Calculated properties

Formula, System, Functional, Remark, Result
"SiI₂OCH(CH₃)₂* → SiIOCH(CH₃)₂* + I* on C49 TiSi₂(021) (Si-terminated, a < c < b setting)", -, r2SCAN+rVV10//rev-vdW-DF2, the same calculation in rev-vdW-DF2 missed its lab check; the saddle is mainly another motion than the bond's breaking, activation energy from the adsorbed reactant 0.15 eV
reaction Ru(Cp)* → Ru* + (Cp)* on Al-terminated RuAl(100) precovered with 7.4 Al per nm², 1.07 nm² of surface per periodic cell, RPBE//rev-vdW-DF2, DFT didn't follow the whole path, activation energy from the adsorbed reactant 2.11 eV; reverse activation barrier from the separately adsorbed products 0.10 eV
"H-transfer step from adsorbed SiHF to the Ir(100) surface, SiHF* → SiF* + H*", -, RPBE//rev-vdW-DF2, the saddle is mainly another motion than the bond's breaking, activation energy from the adsorbed reactant 0.02 eV
"H-transfer step from adsorbed CH₃CH₂CHC to the Rh(100) surface, CH₃CH₂CHC* → CH₃CHCHC* + H*", -, RPBE//rev-vdW-DF2, -, activation energy from the adsorbed reactant 0.60 eV
cyclo[CH₂CH₂CHCHCH]* decomposition to adsorbed cyclopentadiene and adsorbed atomic hydrogen on Si-terminated Mo₅Si₃(110), -, rev-vdW-DF2, this method missed its lab check, activation energy from the adsorbed reactant 0.52 eV
reaction SiH3CH3* → SiH2CH3* + H* on Si-terminated IrSi(011) (axes b < a < c) precovered with 2.5 CH2CHCH2 per nm², 1.57 nm² of surface per periodic cell, optB88-vdW//rev-vdW-DF2, the same calculation in rev-vdW-DF2 missed its lab check on clean surfaces' barriers, activation energy from the adsorbed reactant 0.33 eV; reverse activation barrier from the separately adsorbed products 2.05 eV
dissociation of adsorbed CH₃CHCH₂ into adsorbed CH₂CHCH₂ and H on AlCl-precovered Al/Co-terminated CoAl(110) (6.6 AlCl/nm²), 0.91 nm² of surface per periodic cell, rev-vdW-DF2, "this method missed its lab check on clean surfaces' barriers; the layer rearranges into a higher form than its reference, and a lower one may exist", "activation energy from the adsorbed reactant 1.39 eV; apparent activation energy relative to the gas-phase reactant 0.89 eV; E_TS(covered) − E_TS(clean), both relative to the gas phase 1.76 eV"
"decomposition Al(CH₃)I₂* → AlI₂* + CH₃* on CuAl(001) in its η2 phase (Al/Cu-terminated, axes b < c < a)", -, RPBE//rev-vdW-DF2, -, activation energy from the adsorbed reactant 0.57 eV; apparent activation energy relative to the gas-phase reactant -0.72 eV
bond-breaking step that turns adsorbed CH₂CCH₂ into adsorbed CH₂CCH plus hydrogen adatom on Hf/N-terminated HfN(100), -, optB88-vdW//rev-vdW-DF2, the same calculation in rev-vdW-DF2 missed its lab check, activation energy from the adsorbed reactant 1.16 eV; apparent activation energy relative to the gas-phase reactant -1.00 eV
reaction TiI4* → TiI3* + I* on Al-terminated γ-TiAl(110) precovered with 8.8 CH3 per nm², 1.37 nm² of surface per periodic cell, RPBE//rev-vdW-DF2, "the surface itself rearranges; may include the slab's own magnetism; the layer rearranges into a lower form than its reference; the layer has a lower arrangement that the search missed; counts from the reactant's rearranged layer; the search may have missed a lower arrangement of the layer; may include a further rebuilding of the surface; the layer is metastable; DFT didn't follow the whole path; the reactant is unbound in this method, so this means little", activation energy from the adsorbed reactant 0.68 eV
the reaction CH3CH(CH3)NC(CH)NCH(CH3)CH3* → CH3CH(CH3)NC(C)NCH(CH3)CH3* + H* on Co/Si-terminated CoSi2(110), -, optB88-vdW//rev-vdW-DF2, the same calculation in rev-vdW-DF2 missed its lab check, activation energy from the adsorbed reactant 0.42 eV
reaction Cu(hfac)2* → Cu(hfac)* + hfac* on Al-terminated θ-CuAl2(001) precovered with 21.9 Cu per nm², "1.83 nm² cell, hfac: hexafluoroacetylacetonate", RPBE//rev-vdW-DF2, "the surface itself rearranges; the layer rearranges into a lower form than its reference; it may split as it lands; counts from the reactant's rearranged layer; the layer is metastable; only an estimate, as no saddle converged", activation energy from the adsorbed reactant 0.96 eV
the reaction TiCp2(NH)* → TiCp2* + NH* on N/Ti-terminated TiN(100), -, optB88-vdW//rev-vdW-DF2, the same calculation in rev-vdW-DF2 missed its lab check, activation energy from the adsorbed reactant 2.41 eV
reaction Ni(CH3N(CH3)CH2C(CH3)O)* → Ni* + CH3N(CH3)CH2C(CH3)O* on Ni/Si-terminated NiSi(010) (axes b < a < c), -, r2SCAN+rVV10//rev-vdW-DF2, "the same calculation in rev-vdW-DF2 missed its lab check; the barrier may be too low, as DFT didn't follow the whole path", activation energy from the adsorbed reactant 0.73 eV
the reaction CH3CH2OH* → CH3CH2O* + H* on Mo(110) precovered with 2.3 (Cp) per nm², 1.75 nm² cell, r2SCAN+rVV10//rev-vdW-DF2, the same calculation in rev-vdW-DF2 missed its lab check on clean surfaces' barriers, activation energy from the adsorbed reactant 0.29 eV; reverse activation barrier from the separately adsorbed products 2.01 eV
dissociation of Al(Me-amd)I2* to Al(Me-amd)I* and I* on Al/Ir-terminated IrAl(110), "Me-amd: N,N'-dimethylacetamidinate", RPBE//rev-vdW-DF2, "an adsorbate has partly split; the barrier may be too low, as DFT didn't follow the whole path", activation energy from the adsorbed reactant 0.12 eV
reaction Sc(Me-amd)Cp2* → Sc(cyclo[CCHCHCHCH])(Me-amd)(Cp)* + H* on Al/Sc-terminated Al3Sc(111) precovered with 2.0 Me-amd per nm², "2.03 nm² cell, Me-amd: N,N'-dimethylacetamidinate", RPBE//rev-vdW-DF2, "the reactant is unbound in this method, so this means little", activation energy from the adsorbed reactant 1.89 eV
bond cleavage in adsorbed CHOH yielding COH* + H* on the Mo/Si termination of tetragonal MoSi₂(110), -, optB88-vdW//rev-vdW-DF2, the same calculation in rev-vdW-DF2 missed its lab check, activation energy from the adsorbed reactant 0.37 eV
RuOF₄* → RuOF₃* + F* on Ru(0001) precovered with 7.9 NH/nm², 1.02 nm² of surface per periodic cell, r2SCAN+rVV10//rev-vdW-DF2, "the same calculation in rev-vdW-DF2 missed its lab check on clean surfaces' barriers; the layer rearranges into a higher form than its reference, and a lower one may exist; the barrier may be too high, as the path starts above the reactants' lowest state", activation energy from the adsorbed reactant 0.95 eV
reaction Ni(PF3)* → Ni* + PF3* on Ni-terminated δ-Ni2Si(100) (axes b < a < c) precovered with 1.9 PF3 per nm², 1.05 nm² of surface per periodic cell, r2SCAN+rVV10//rev-vdW-DF2, the same calculation in rev-vdW-DF2 missed its lab check on clean surfaces' barriers, activation energy from the adsorbed reactant 0.83 eV; reverse activation barrier from the separately adsorbed products 0.84 eV
the reaction SiH2Cl2* → SiHCl2* + H* on Si-terminated TaSi2(10-12) precovered with 17.7 Ta per nm², 1.53 nm² cell, r2SCAN+rVV10//rev-vdW-DF2, "the same calculation in rev-vdW-DF2 missed its lab check on clean surfaces' barriers; the surface itself rearranges; an adsorbed state may be short-lived; it may split as it lands; the layer has a lower arrangement that the search missed; the barrier may be far too high, as the path may not begin at the reactant's lowest pose; the saddle is mainly another motion than the bond's breaking; further bonds break past the saddle", activation energy from the adsorbed reactant 2.78 eV
"Al(N,N'-diisopropylacetamidinate)(CH₃)₂* → Al(CH₃)₂* + N,N'-diisopropylacetamidinate* on Al-terminated NiAl(100)", "iPr-amd: N,N'-diisopropylacetamidinate", RPBE//rev-vdW-DF2, "the reactant is unbound in this method, so this means little", activation energy from the adsorbed reactant 0.48 eV
reaction CoCp(CO)2* → CoCp(CO)* + CO* on Co/Si-terminated CoSi(100) precovered with 5.1 CH3 per nm², 1.56 nm² of surface per periodic cell, r2SCAN+rVV10//rev-vdW-DF2, the same calculation in rev-vdW-DF2 missed its lab check on clean surfaces' barriers; the slab's lower magnetic state isn't used, "activation energy from the adsorbed reactant 1.03 eV; apparent activation energy relative to the gas-phase reactant -0.85 eV; E_TS(covered) − E_TS(clean), both relative to the gas phase 1.33 eV"
bond-breaking step that turns adsorbed CH₃CH(CH₃)O into adsorbed CH₃CH(CH₂)O plus hydrogen adatom on Si/Ti-terminated Ti₅Si₃(0001), -, RPBE//rev-vdW-DF2, the program warned about an electronic state; further bonds break past the saddle, activation energy from the adsorbed reactant 1.14 eV
the reaction Ni(CH2CHCH2)(Cp)* → Ni(CH2CCH2)(Cp)* + H* on Si-terminated NiSi2(111) precovered with 5.2 CH2CHCH2 per nm², 1.15 nm² cell, rev-vdW-DF2, "this method missed its lab check on clean surfaces' barriers; the surface itself rearranges; the layer rearranges into a lower form than its reference; the layer has a lower arrangement that the search missed; counts from the reactant's rearranged layer; the top may be too high, as its layer is in a higher form than the reactant's; the search may have missed a lower arrangement of the layer", activation energy from the adsorbed reactant 2.47 eV
reaction Ni(CH2CHCH)(Cp)* → Ni(Cp)* + CH2CHCH* on Al-terminated Ni2Al3(10-11), -, rev-vdW-DF2, this method missed its lab check, activation energy from the adsorbed reactant 0.13 eV
SiH₃CH₃* → CH₃* + SiH₃* on Si-terminated Mo₃Si(110) with 3.7 PF₃ nm⁻² preadsorbed, 1.35 nm² of surface per periodic cell, optB88-vdW//rev-vdW-DF2, "the same calculation in rev-vdW-DF2 missed its lab check on clean surfaces' barriers; the layer rearranges into a higher form than its reference, and a lower one may exist", "activation energy from the adsorbed reactant 1.22 eV; reverse activation barrier from the separately adsorbed products 0.82 eV; apparent activation energy relative to the gas-phase reactant 0.34 eV; E_TS(covered) − E_TS(clean), both relative to the gas phase 0.67 eV"
dissociation of adsorbed CH₂CCC to adsorbed CHCCC and H on Sc/Si-terminated ScSi(010) (unit cell with c < a < b), -, RPBE//rev-vdW-DF2, -, activation energy from the adsorbed reactant 1.16 eV
reaction Ti(N(CH3)2)2Cl2* → Ti(N(CH3)2)2Cl* + Cl* on Al-terminated Al3Ti(110) precovered with 2.9 CH3CH(CH2)CH3 per nm², 1.4 nm² of surface per periodic cell, RPBE//rev-vdW-DF2, "the layer rearranges into a higher form than its reference, and a lower one may exist; the barrier may be too high, as the path starts above the reactants' lowest state; the search may have missed a lower arrangement of the layer; the reactant is unbound in this method, so this means little", activation energy from the adsorbed reactant 0.33 eV
Al(C₂H₅)₂F* → Al(C₂H₅)F* + C₂H₅* on aluminum-terminated D0₂₃-phase ZrAl₃(110), -, optB88-vdW//rev-vdW-DF2, the same calculation in rev-vdW-DF2 missed its lab check, activation energy from the adsorbed reactant 0.00 eV; apparent activation energy relative to the gas-phase reactant -1.69 eV